Computed values

alpha-alumina in R3̄c, N–vacancy complex (N(O)–V(O)), charge 0, spin 1/2, about C1 symmetry, nucleus: Al with 5 O at 1.85 to 1.94 Å, with the most spin by DD-PBE0 on HSE06 geometries -> quadrupole coupling eQVzz/h of ²⁷Al 6.23 MHz, net spin on the atom (in its Voronoi cell) 0.262 electrons
wurtzite AlN in P63mc, C on N's site next to interstitial H, charge +1, spin 1/2, about Cs symmetry, nucleus: Al with 3 N at 1.83 to 1.88 Å, 1 H at 1.97 Å and 1 C at 2.03 Å, 2.03 Å from the atom with the most spin, mean of 2 alike by HSE06 -> quadrupole coupling eQVzz/h of ²⁷Al 8.20 MHz, field-gradient asymmetry η 0.71, net spin on the atom (in its Voronoi cell) 0.010 electrons, net s spin on the atom (in its PAW sphere) -0.002 electrons, net p spin on the atom (in its PAW sphere) 0.004 electrons, net d spin on the atom (in its PAW sphere) 0.005 electrons